Simulation summary

Formula & Symmetry & Functional & Result \\
\hline
Y$_{2}$Mo$_{4}$Al$_{3}$C$_{3}$ i-MAX phase & - & DFT-r2SCAN & nearest neighbours (Mo–C) 2.08 Å; nearest neighbours (Y–C) 2.48 Å; nearest neighbours (Al–Al) 2.75 Å \\
MgNi$_{2}$In$_{2}$ & P$\bar{3}$m1 & DFT-r2SCAN & nearest neighbours (Ni–In) 2.56 Å; nearest neighbours (Mg–Ni) 2.62 Å \\
Rb$_{2}$PbP$_{4}$O$_{12}$ & I$\bar{4}$ & DFT-r2SCAN & nearest neighbours (P–O) 1.48 Å; nearest neighbours (Pb–O) 2.58 Å; nearest neighbours (Rb–O) 2.87 Å \\
KEu$_{2}$Cl$_{6}$ & P$\bar{3}$1m & r2SCAN+rVV10 & nearest neighbours (Eu–Cl) 2.77 Å; nearest neighbours (K–Cl) 3.11 Å \\
CaYAl4 & F-43m & DFT-r2SCAN & nearest neighbours (Al–Al) 2.79 Å; nearest neighbours (Ca–Al) 3.28 Å; nearest neighbours (Y–Al) 3.28 Å \\
Mg$_{2}$OsH$_{4}$ & Cmcm & DFT-r2SCAN & nearest neighbours (Os–H) 1.67 Å; nearest neighbours (Mg–H) 2.08 Å \\
Ba2AuZn4Ga3 & P-4m2 & DFT-r2SCAN & nearest neighbours (Au–Zn) 2.64 Å; nearest neighbours (Zn–Ga) 2.64 Å; nearest neighbours (Ba–Zn) 3.49 Å \\
Pd$_{12}$PtSn$_{3}$ & P4/mmm & DFT-r2SCAN & nearest neighbours (Pd–Sn) 2.78 Å; nearest neighbours (Pd–Pd) 2.79 Å; nearest neighbours (Pd–Pt) 2.79 Å \\
YMg$_{2}$Zn$_{10}$ & Fmmm & DFT-r2SCAN & nearest neighbours (Zn–Zn) 2.56 Å; nearest neighbours (Mg–Zn) 2.67 Å; nearest neighbours (Y–Zn) 3.14 Å \\
LaCo$_{3}$Ga$_{2}$ & P6/mmm & DFT-r2SCAN & nearest neighbours (Co–Ga) 2.45 Å; nearest neighbours (La–Ga) 3.11 Å \\
Sc$_{7}$Pt$_{2}$Se$_{2}$ & Imm2 & DFT-r2SCAN & nearest neighbours (Sc–Pt) 2.65 Å; nearest neighbours (Sc–Se) 2.77 Å \\
La2Ni3CuAs4 & P-4m2 & DFT-r2SCAN & nearest neighbours (Ni–As) 2.38 Å; nearest neighbours (Cu–As) 2.48 Å; nearest neighbours (La–Ni) 3.19 Å \\